Relaxed structures from a DFT study of interstitial O near the interface of amorphous HfO2 on amorphous InGa3Zn2O8

They can include metastable forms and reference structures, such as a clean host or a free molecule. Learned potentials proposed many of the starting structures, and made any amorphous part.

A periodic cell (Ga30Hf40In10O161Zn20, charge -2), relaxed in r2SCAN:
261
Lattice="11 0 0 0 11 0 0 0 25.96" pbc="T T T"
O 6.285 8.42 0.076
Ga 0.876 4.867 0.199
O 0.609 1.308 0.345
Ga 1.826 9.311 0.55
O 4.282 10.978 0.662
O 4.526 5.729 0.758
O 0.604 7.965 0.791
Zn 4.754 1.879 0.943
O 3.473 8.442 0.911
O 10.271 5.828 0.989
In 9.685 2.447 1.051
O 7.698 9.952 1.417
O 1.832 5.487 1.716
O 7.187 5.855 1.723
Zn 7.261 0.858 1.755
Zn 7.088 7.945 1.809
In 9.788 9.829 1.856
O 1.036 10.337 1.927
Ga 1.381 1.285 2.087
Zn 5.69 4.57 2.061
Ga 4.512 9.759 2.076
O 3.143 2.013 2.155
O 6.185 2.618 2.162
Ga 0.508 6.763 2.289
O 0.578 3.015 2.375
In 3.475 6.755 2.437
O 9.061 7.771 2.356
O 9.357 0.883 2.475
Ga 8.905 5.606 2.532
O 8.899 3.719 2.565
Zn 2.624 3.822 2.69
O 5.231 8.067 2.876
O 5.766 0.055 2.998
O 1.712 7.854 3.167
O 4.231 4.883 3.384
O 3.356 10.158 3.47
Zn 7.534 2.886 3.617
O 10.596 5.788 3.592
Zn 4.054 1.015 3.674
Ga 1.523 9.668 3.724
Ga 0.156 4.051 3.872
O 1.182 0.753 4.048
O 10.296 9.652 4.008
O 8.172 6.047 4.298
In 10.091 0.811 4.498
In 9.058 7.947 4.498
Ga 6.749 10.646 4.475
O 1.888 4.224 4.573
Ga 5.444 7.874 4.716
O 7.099 8.881 4.711
O 8.026 0.969 4.938
O 3.464 6.882 4.878
O 10.224 2.967 5.034
O 6.615 3.554 5.118
O 3.704 1.979 5.246
Ga 3.449 5.031 5.151
Ga 7.217 5.19 5.566
O 1.623 9.328 5.585
O 5.896 6.437 5.732
O 5.874 0.252 5.977
In 1.91 1.286 5.991
Ga 2.747 8.02 6.107
Zn 5.069 2.902 6.179
O 4.561 8.698 6.327
O 10.828 0.351 6.547
O 9.742 7.905 6.458
Zn 0.009 9.338 6.655
Ga 7.475 1.118 6.764
Ga 10.426 3.409 6.801
O 4.07 4.531 6.826
Ga 4.729 10.389 7.095
O 1.058 2.689 7.289
O 7.948 5.182 7.283
O 10.529 5.158 7.285
O 3.026 0.044 7.367
Zn 5.645 7.251 7.416
O 6.327 2.324 7.577
O 9.094 2.317 7.589
Ga 9.117 6.621 7.625
O 2.01 7.444 7.686
O 8.332 10.761 7.775
Ga 9.956 0.616 8.222
O 7.411 7.651 8.204
Zn 0.908 5.898 8.281
O 0.366 9.847 8.637
O 5.789 10.388 8.582
In 7.689 3.611 8.716
Ga 4.187 4.691 8.756
Ga 7.449 9.421 8.834
O 4.529 6.69 8.878
Ga 2.176 10.375 8.87
Zn 1.727 2.691 9.01
O 3.746 2.891 9.098
Zn 5.506 1.531 9.161
O 10.198 6.913 9.213
Ga 2.833 7.42 9.416
O 5.982 4.645 9.511
O 3.448 9.207 9.512
O 2.357 5.49 9.569
O 1.925 0.812 9.934
Ga 10.706 8.726 10.015
O 9.947 1.01 10.052
O 7.179 2.068 10.124
O 8.926 9.362 10.111
In 6.343 6.628 10.161
O 8.812 4.187 10.481
O 6.409 8.819 10.451
O 1.343 7.876 10.571
Ga 4.861 9.893 10.624
O 4.811 0.708 10.705
Ga 9.554 5.873 10.695
O 1.151 3.179 10.763
Ga 8.33 0.931 10.995
In 3.344 2.082 11.12
Zn 0.549 0.491 11.206
O 8.158 6.894 11.161
Ga 1.854 4.871 11.407
O 3.546 4.099 11.65
Zn 7.31 3.476 11.694
O 10.983 5.335 11.673
Ga 7.927 8.837 11.672
O 0.065 9.63 11.814
O 5.186 6.611 11.877
In 10.382 3.098 12.127
O 7.616 10.708 12.166
O 4.482 9.358 12.326
O 8.466 2.063 12.502
Ga 1.145 8.079 12.472
Ga 4.798 5.012 12.572
O 2.914 1.052 12.827
O 2.083 6.354 12.786
O 0.136 1.262 12.939
O 6.085 3.818 13.065
Zn 5.684 8.059 13.132
O 1.241 3.734 13.368
O 10.595 7.447 13.363
O 7.591 8.265 13.36
Zn 3.433 10.28 13.54
Zn 10.344 10.424 13.451
O 9.616 4.266 13.744
Hf 0.201 5.54 13.863
O 2.145 8.675 13.986
Hf 7.402 0.845 14.082
Hf 1.848 2.017 14.191
O 4.256 5.288 14.342
Zn 8.995 7.582 14.514
Hf 3.125 6.946 14.681
O 8.847 10.71 14.695
O 4.887 7.907 14.874
O 5.744 1.87 14.955
O 0.264 10.494 15.132
Hf 5.341 3.814 15.221
O 6.148 10.469 15.188
O 8.551 2.159 15.302
O 1.608 5.703 15.325
O 2.981 10.997 15.293
O 3.208 2.93 15.436
O 7.064 4.915 15.623
O 10.009 5.987 15.57
Hf 8.936 4.179 15.73
O 0.695 1.934 15.842
Hf 9.966 0.84 16.092
O 8.013 7.88 16.12
Hf 1.583 9.496 16.168
Hf 4.705 0.561 16.293
Hf 6.156 8.698 16.31
O 2.638 7.678 16.575
O 10.95 8.152 16.779
O 10.966 4.104 16.925
Hf 0.665 6.267 17.05
Hf 1.893 3.087 17.161
O 5.345 3.887 17.216
O 4.541 9.694 17.224
O 5.455 7.099 17.496
O 9.755 10.424 17.529
O 8.45 4.299 17.688
O 5.957 0.974 17.823
O 3.483 1.804 17.834
Hf 9.04 8.489 17.8
O 1.813 10.463 17.791
O 9.586 1.887 17.851
Hf 6.786 5.521 17.88
O 2.151 4.911 18.017
O 7.223 9.489 17.974
Hf 3.783 8.053 18.517
O 1.045 2.125 18.709
O 8.172 6.817 18.716
Hf 10.135 3.681 18.835
Hf 5.274 2.682 18.903
O 10.747 5.8 18.854
O 1.714 7.575 19.019
Hf 9.898 0.464 19.268
Hf 2.507 0.617 19.349
Hf 6.311 10.665 19.45
O 6.129 4.662 19.544
O 10.127 8.439 19.558
O 3.847 6.37 19.687
O 5.176 8.934 19.729
O 6.912 2.036 19.911
Hf 1.768 5.688 19.936
O 4.536 0.88 20.05
O 2.879 9.634 20.053
O 8.315 10.651 20.131
O 8.864 4.546 20.207
O 0.592 10.934 20.181
O 0.637 4.028 20.428
Hf 9.456 6.516 20.432
O 9.736 2.137 20.472
O 4.171 3.405 20.468
Hf 0.942 8.867 20.539
O 2.285 1.695 21.192
Hf 7.643 3.296 21.247
Hf 4.745 5.303 21.229
O 0.411 6.845 21.271
O 8.067 7.733 21.35
Hf 0.469 2.348 21.524
O 6.285 10.117 21.55
Hf 4.402 9.1 21.672
O 2.654 5.6 21.766
Hf 4.17 1.994 22.03
O 5.32 7.184 22.041
O 10.361 9.543 22.017
Hf 8.18 9.659 21.983
O 6.643 4.898 22.052
O 2.334 8.432 22.142
O 9.15 5.705 22.434
O 6.177 2.171 22.548
O 4.013 10.954 22.503
O 4.211 3.991 22.933
Hf 7.268 6.67 22.934
O 8.666 2.851 22.971
Hf 1.651 6.79 23.066
O 0.437 3.5 23.16
O 0.451 0.966 23.252
O 8.747 10.819 23.63
O 7.462 8.621 23.687
Hf 10.746 10.186 23.834
Hf 9.622 4.418 23.918
O 0.311 8.197 23.988
O 4.383 8.923 23.99
O 3.183 1.727 24.091
Hf 7.095 2.171 24.381
O 3.116 6.374 24.429
O 0.333 5.799 24.541
O 5.83 5.964 24.506
Hf 3.928 10.821 24.52
O 6.063 0.283 24.67
Hf 1.273 2.222 24.654
O 8.558 6.358 24.735
Hf 4.143 4.493 24.808
O 1.914 10.233 24.944
O 8.073 3.812 25.194
Hf 7.526 9.992 25.244
Hf 4.672 7.478 25.315
O 5.436 3.011 25.413
Hf 10.186 7.349 25.408
O 2.343 3.841 25.512
O 10.689 3.513 25.552
O 9.645 9.405 25.618
Zn 7.204 5.399 25.83
O 8.159 1.204 25.934

A periodic cell (Ga30Hf40In10O161Zn20, charge +2), relaxed in HSE06:
261
Lattice="11 0 0 0 11 0 0 0 25.96" pbc="T T T"
O 8.13 1.597 0.123
Ga 0.901 4.946 0.132
O 0.665 1.338 0.355
O 5.874 8.718 0.475
O 4.388 0.064 0.557
Ga 1.689 9.347 0.575
O 4.481 5.695 0.679
O 10.277 5.946 0.687
O 0.117 8.373 0.731
O 3.257 8.426 0.886
Zn 4.82 1.952 1.013
In 9.771 2.5 1.182
O 8.091 9.825 1.185
Zn 7.481 0.671 1.694
O 1.716 5.634 1.656
Zn 7.375 7.893 1.665
O 7.175 5.891 1.851
Ga 4.719 9.642 1.924
In 9.974 9.771 2.047
O 1.095 10.423 1.977
Ga 1.408 1.316 2.123
O 3.134 2.05 2.121
Zn 5.598 4.669 2.143
Ga 0.194 6.87 2.183
O 5.99 2.744 2.305
O 0.564 3.013 2.381
O 9.42 0.843 2.489
O 8.79 3.678 2.621
In 3.228 6.835 2.641
O 9.236 7.66 2.566
Zn 2.611 3.862 2.671
Ga 8.761 5.516 2.836
O 5.993 10.954 2.8
O 5.023 7.971 2.948
O 1.464 7.975 3.032
O 3.494 10.207 3.273
O 4.101 4.979 3.385
O 10.56 5.654 3.465
Zn 4.089 1.047 3.6
Zn 7.404 2.8 3.65
Ga 1.71 9.75 3.727
Ga 0.181 4.009 3.916
O 1.212 0.737 4.084
O 10.131 9.725 4.161
Ga 6.773 10.637 4.424
O 8.198 6.051 4.534
In 10.085 0.83 4.561
O 1.894 4.093 4.583
In 9.028 7.985 4.65
O 7.074 8.858 4.637
Ga 5.457 7.884 4.711
O 7.985 1.001 4.912
O 3.136 6.804 4.916
O 10.239 2.942 5.062
O 3.736 1.894 5.235
O 6.557 3.572 5.155
Ga 3.377 5.007 5.208
O 1.658 9.341 5.551
Ga 7.11 5.182 5.678
O 5.738 6.399 5.708
O 5.856 0.181 5.909
In 1.93 1.319 6.012
Zn 5.031 2.883 6.194
Ga 2.69 7.998 6.176
O 4.515 8.66 6.288
O 9.77 7.913 6.549
O 10.83 0.373 6.588
Zn 0.03 9.379 6.647
Ga 7.404 1.076 6.739
Ga 10.433 3.395 6.831
O 4.018 4.48 6.864
Ga 4.705 10.36 7.055
O 1.075 2.698 7.309
O 10.5 5.146 7.298
O 3.016 0.023 7.373
O 7.879 5.198 7.364
Zn 5.598 7.243 7.416
O 6.295 2.278 7.575
O 9.076 2.329 7.589
Ga 9.109 6.597 7.653
O 8.296 10.753 7.742
O 1.988 7.434 7.755
Ga 9.887 0.644 8.2
O 7.365 7.654 8.179
Zn 0.895 5.876 8.302
O 5.76 10.381 8.542
In 7.661 3.572 8.696
O 0.396 9.809 8.659
Ga 4.179 4.639 8.798
Ga 7.423 9.411 8.809
O 4.518 6.633 8.89
Ga 2.188 10.335 8.877
Zn 1.762 2.635 9.029
Zn 5.458 1.481 9.172
O 3.76 2.839 9.165
O 10.183 6.876 9.24
Ga 2.83 7.373 9.465
O 3.442 9.162 9.542
O 5.982 4.604 9.595
O 2.357 5.438 9.609
O 1.95 0.76 9.972
O 9.887 0.986 10.029
Ga 10.709 8.675 9.988
O 7.153 2.035 10.1
O 8.925 9.319 10.086
In 6.304 6.619 10.169
O 6.397 8.819 10.443
O 8.852 4.14 10.461
O 1.325 7.818 10.603
Ga 9.535 5.85 10.697
Ga 4.83 9.848 10.652
O 4.838 0.659 10.776
O 1.096 3.131 10.755
Ga 8.296 0.927 11.004
Zn 0.468 0.427 11.11
In 3.329 1.962 11.188
O 8.122 6.851 11.153
Ga 1.838 4.768 11.405
Zn 7.234 3.465 11.554
Ga 7.924 8.813 11.626
O 3.533 3.978 11.704
O 10.958 5.302 11.705
O 0.072 9.579 11.843
O 5.073 6.625 11.852
In 10.269 3.134 12.02
O 7.683 10.681 12.193
O 4.447 9.299 12.343
O 8.363 2.089 12.502
Ga 4.737 5.011 12.52
Ga 1.13 8.021 12.48
O 10.994 1.282 12.804
O 2.11 6.306 12.812
O 2.836 0.939 12.921
O 6.263 4.119 12.996
Zn 5.669 8.027 13.127
O 1.292 3.709 13.315
O 7.559 8.261 13.314
O 10.595 7.374 13.408
Zn 10.404 10.416 13.444
Zn 3.447 10.206 13.591
O 9.722 4.163 13.85
Hf 0.263 5.485 13.862
Hf 7.437 0.801 14.059
Hf 1.566 1.926 14.069
O 2.094 8.593 14.059
O 4.332 5.205 14.379
Zn 8.925 7.494 14.402
O 5.744 2.021 14.715
Hf 3.196 6.89 14.661
O 8.95 10.677 14.705
O 4.935 7.905 14.931
Hf 5.795 4.005 15.034
O 0.576 10.809 15.04
O 6.131 10.605 15.218
O 8.48 2.123 15.343
O 1.711 5.617 15.332
O 3.029 2.373 15.504
O 3.335 10.534 15.503
O 10.154 5.888 15.649
O 0.392 2.224 15.719
O 7.388 5.021 15.658
Hf 9.207 4.045 15.849
O 8.017 7.911 16.039
Hf 9.971 0.85 16.063
Hf 4.623 0.948 16.085
Hf 1.615 9.449 16.113
Hf 6.201 8.836 16.323
O 2.73 7.628 16.572
O 0.053 8.089 16.674
Hf 0.755 6.178 17.011
Hf 1.855 2.939 17.136
O 5.469 3.967 17.061
O 0.008 4.058 17.118
O 10.188 10.376 17.443
O 5.556 7.169 17.521
O 6.001 1.209 17.571
Hf 9.179 8.521 17.591
O 8.499 4.269 17.816
Hf 6.853 5.559 17.771
O 4.985 9.697 17.84
O 7.526 9.692 17.765
O 9.582 1.83 17.865
O 3.547 1.855 17.889
O 2.224 10.018 17.889
O 2.255 4.785 17.965
Hf 3.749 8.057 18.368
O 1.096 1.667 18.528
O 8.326 6.859 18.541
Hf 5.334 2.792 18.793
Hf 10.092 3.612 18.937
O 10.854 5.725 18.856
O 1.715 7.478 18.97
Hf 6.454 10.898 19.105
Hf 10.186 0.407 19.189
Hf 2.747 0.453 19.291
O 6.191 4.704 19.473
O 10.124 8.483 19.519
O 3.906 6.397 19.602
O 6.972 2.065 19.811
Hf 1.853 5.569 19.841
O 8.433 10.72 19.935
O 4.702 0.88 19.951
O 3.337 9.37 20.061
Hf 9.542 6.544 20.177
O 0.851 10.733 20.184
O 0.824 3.84 20.261
O 9.936 2.033 20.449
O 4.258 3.404 20.441
Hf 1.05 8.728 20.449
O 9.042 4.577 20.518
O 6.21 9.592 20.754
O 2.446 1.55 21.121
Hf 4.783 5.29 21.128
O 0.406 6.773 21.244
Hf 7.595 3.26 21.294
O 8.113 7.415 21.291
Hf 0.642 2.253 21.503
Hf 8.212 9.399 21.468
O 2.722 5.569 21.665
Hf 4.442 9.058 21.805
Hf 4.261 2.029 22.028
O 6.703 4.955 22.024
O 5.271 7.173 21.974
O 10.274 9.462 21.96
O 2.302 8.472 22.113
O 8.17 0.311 22.529
O 4.395 10.954 22.527
O 6.242 2.252 22.585
O 4.27 4.009 22.91
O 8.709 2.944 22.96
Hf 1.712 6.707 23.008
Hf 7.072 6.729 22.959
O 0.539 3.455 23.085
O 0.467 0.946 23.214
O 7.269 8.81 23.28
O 9.032 6.205 23.578
Hf 0.102 10.012 23.669
O 7.922 0.409 23.781
Hf 9.786 4.347 23.912
O 3.187 1.681 23.983
O 0.601 8.124 24.026
O 4.34 8.871 24.004
O 0.418 5.742 24.392
O 3.16 6.352 24.375
Hf 7.164 2.416 24.514
Hf 3.913 10.805 24.508
O 5.894 6.145 24.561
Hf 1.297 2.191 24.665
Hf 4.136 4.496 24.818
O 9.567 9.571 24.798
O 1.935 10.265 24.94
O 5.992 0.164 24.98
O 8.08 4.136 25.077
Hf 10.072 7.345 25.14
Hf 7.509 9.58 25.189
O 5.435 3.048 25.411
O 10.7 3.508 25.533
O 2.345 3.833 25.468
Hf 4.511 7.449 25.485
O 8.082 7.573 25.605
Zn 7.328 5.665 25.902

A periodic cell (Ga30Hf40In10O161Zn20, charge +2), relaxed in HSE06:
261
Lattice="11 0 0 0 11 0 0 0 25.96" pbc="T T T"
O 8.182 1.536 0.093
Ga 0.924 4.956 0.134
O 0.7 1.341 0.331
O 5.886 8.722 0.445
O 4.414 0.04 0.504
Ga 1.716 9.308 0.622
O 4.516 5.676 0.66
O 10.308 5.927 0.697
O 0.143 8.343 0.737
O 3.287 8.39 0.883
Zn 4.84 1.909 0.984
In 9.791 2.488 1.164
O 8.057 9.802 1.277
Zn 7.493 0.7 1.71
O 1.746 5.63 1.665
Zn 7.348 7.868 1.706
O 7.201 5.867 1.841
Ga 4.721 9.67 1.884
O 1.093 10.421 1.975
Ga 1.435 1.31 2.107
O 3.161 2.046 2.113
Zn 5.625 4.646 2.123
In 9.976 9.754 2.054
Ga 0.219 6.858 2.2
O 6.04 2.723 2.254
O 0.584 3 2.368
O 9.439 0.839 2.485
O 8.817 3.67 2.61
In 3.266 6.839 2.631
O 9.268 7.638 2.578
Zn 2.643 3.861 2.655
Ga 8.791 5.509 2.834
O 5.982 10.978 2.807
O 5.069 7.98 2.926
O 1.494 7.98 3.019
O 3.499 10.191 3.258
O 4.136 4.979 3.373
O 10.589 5.637 3.477
Zn 4.106 1.028 3.591
Zn 7.423 2.803 3.639
Ga 1.719 9.753 3.733
Ga 0.214 3.991 3.908
O 1.23 0.733 4.082
O 10.152 9.718 4.166
Ga 6.784 10.639 4.416
O 8.215 6.043 4.53
In 10.101 0.826 4.556
O 1.929 4.077 4.571
O 7.094 8.861 4.631
Ga 5.473 7.893 4.699
In 9.043 7.979 4.653
O 7.999 1 4.909
O 3.155 6.802 4.904
O 10.265 2.934 5.06
O 6.562 3.572 5.136
O 3.758 1.872 5.231
Ga 3.406 5.004 5.195
O 1.667 9.333 5.554
Ga 7.117 5.18 5.668
O 5.753 6.405 5.696
O 5.875 0.17 5.912
In 1.944 1.324 6.008
Zn 5.045 2.875 6.184
Ga 2.703 7.99 6.171
O 4.525 8.661 6.281
O 10.839 0.373 6.589
O 9.775 7.912 6.555
Zn 0.039 9.379 6.648
Ga 7.415 1.07 6.737
Ga 10.445 3.392 6.829
O 4.04 4.478 6.855
Ga 4.712 10.36 7.054
O 1.09 2.7 7.308
O 10.503 5.142 7.302
O 3.024 0.024 7.376
O 7.88 5.198 7.359
Zn 5.604 7.241 7.408
O 6.306 2.277 7.57
O 9.086 2.328 7.587
Ga 9.113 6.593 7.654
O 8.303 10.751 7.746
O 1.997 7.431 7.752
Ga 9.895 0.641 8.202
O 7.364 7.653 8.187
Zn 0.898 5.878 8.301
O 5.761 10.383 8.546
In 7.67 3.57 8.691
O 0.4 9.812 8.661
Ga 4.191 4.64 8.791
Ga 7.425 9.413 8.814
O 4.521 6.63 8.881
Ga 2.193 10.338 8.88
Zn 1.767 2.635 9.034
Zn 5.458 1.488 9.171
O 3.764 2.845 9.17
O 10.184 6.875 9.241
Ga 2.833 7.374 9.466
O 3.445 9.161 9.546
O 5.992 4.605 9.597
O 2.357 5.445 9.614
O 1.952 0.76 9.979
O 9.888 0.988 10.031
Ga 10.709 8.678 9.988
O 7.156 2.034 10.098
O 8.928 9.317 10.089
In 6.309 6.626 10.163
O 8.855 4.142 10.46
O 6.402 8.829 10.451
O 1.323 7.828 10.607
Ga 9.535 5.853 10.699
Ga 4.832 9.856 10.654
O 4.835 0.669 10.777
O 1.096 3.132 10.76
Ga 8.3 0.933 11.011
Zn 0.466 0.426 11.115
In 3.324 1.965 11.201
O 8.122 6.853 11.156
Ga 1.833 4.772 11.405
Zn 7.224 3.472 11.542
Ga 7.931 8.815 11.633
O 3.525 3.982 11.714
O 10.956 5.305 11.709
O 5.06 6.64 11.836
O 0.062 9.587 11.857
In 10.262 3.143 12.025
O 7.707 10.683 12.206
O 4.451 9.319 12.35
O 8.35 2.101 12.508
Ga 4.729 5.027 12.512
Ga 1.119 8.032 12.483
O 10.977 1.284 12.804
O 2.103 6.313 12.819
O 2.821 0.945 12.936
O 6.265 4.147 12.982
Zn 5.667 8.035 13.118
O 1.278 3.711 13.324
O 7.557 8.26 13.32
O 10.587 7.377 13.408
Zn 10.388 10.426 13.464
Zn 3.437 10.209 13.601
O 9.714 4.176 13.856
Hf 0.26 5.495 13.87
Hf 7.436 0.811 14.069
Hf 1.537 1.926 14.079
O 2.087 8.611 14.054
O 4.33 5.221 14.374
Zn 8.916 7.48 14.412
O 5.737 2.041 14.695
Hf 3.188 6.901 14.656
O 8.941 10.691 14.737
O 4.929 7.917 14.92
Hf 5.802 4.025 15.018
O 0.56 10.832 15.069
O 6.114 10.62 15.216
O 1.702 5.639 15.348
O 8.464 2.136 15.364
O 3.001 2.385 15.498
O 3.329 10.544 15.525
O 0.355 2.251 15.728
O 7.391 5.037 15.655
O 10.143 5.905 15.654
Hf 9.207 4.056 15.854
O 7.998 7.912 16.043
Hf 9.949 0.867 16.107
Hf 4.6 0.986 16.063
Hf 1.607 9.463 16.123
Hf 6.191 8.846 16.311
O 2.74 7.656 16.559
O 0.039 8.113 16.656
O 5.465 3.965 17.041
Hf 0.741 6.2 17.031
Hf 1.829 2.956 17.139
O 10.989 4.083 17.134
O 5.542 7.16 17.503
O 10.137 10.401 17.495
O 5.965 1.2 17.561
Hf 9.167 8.542 17.59
O 8.49 4.29 17.821
Hf 6.854 5.567 17.765
O 7.503 9.707 17.753
O 9.549 1.834 17.913
O 3.524 1.863 17.873
O 4.973 9.666 17.872
O 2.13 10.042 17.924
O 2.235 4.787 17.977
Hf 3.761 8.012 18.358
O 1.082 1.714 18.55
O 8.304 6.896 18.567
Hf 5.314 2.806 18.781
O 10.823 5.748 18.883
O 1.72 7.436 18.898
Hf 10.077 3.648 18.959
Hf 6.381 10.88 19.082
Hf 10.047 0.388 19.269
Hf 2.693 0.5 19.285
O 6.158 4.718 19.448
O 10.201 8.502 19.458
O 3.887 6.388 19.61
O 6.958 2.084 19.77
O 4.666 0.891 19.939
Hf 1.817 5.55 19.856
O 3.28 9.351 20.043
O 8.294 10.689 20.002
Hf 9.516 6.642 20.201
O 0.762 10.764 20.239
O 0.79 3.835 20.292
Hf 1.12 8.738 20.342
O 4.226 3.404 20.418
O 9.853 2.076 20.467
O 9.029 4.647 20.536
O 6.089 9.653 20.838
O 2.428 1.574 21.107
Hf 4.764 5.272 21.12
O 0.417 6.841 21.218
Hf 7.627 3.24 21.255
O 8.096 7.597 21.316
Hf 0.605 2.206 21.508
O 2.695 5.565 21.671
Hf 7.911 9.55 21.706
Hf 4.335 9.029 21.853
Hf 4.256 2.014 22.013
O 6.704 4.928 21.977
O 5.247 7.157 21.972
O 10.23 9.312 22.029
O 2.283 8.478 22.098
O 9.662 10.649 22.242
O 6.255 2.234 22.494
O 4.298 10.944 22.529
O 8.731 2.846 22.941
O 4.282 4.002 22.888
Hf 7.069 6.671 22.922
Hf 1.71 6.717 23.017
O 0.523 3.439 23.071
O 0.669 0.947 23.241
O 7.133 8.688 23.419
O 9.024 6.183 23.559
O 7.443 0.185 23.767
Hf 0.105 10.079 23.762
Hf 9.779 4.318 23.894
O 3.241 1.71 24.028
O 0.565 8.146 23.985
O 4.284 8.876 24.017
Hf 7.208 2.299 24.444
O 0.418 5.741 24.382
O 3.182 6.347 24.355
O 5.924 6.103 24.549
Hf 3.858 10.804 24.539
O 6.263 0.184 24.648
Hf 1.342 2.247 24.671
Hf 4.2 4.47 24.807
O 9.593 9.584 24.896
O 8.09 4.076 25.037
O 1.923 10.23 24.971
Hf 10.093 7.329 25.152
Hf 7.564 9.557 25.255
O 5.48 2.988 25.356
O 10.72 3.519 25.524
O 2.385 3.873 25.473
Hf 4.546 7.431 25.464
O 8.138 7.544 25.67
Zn 7.384 5.623 25.889
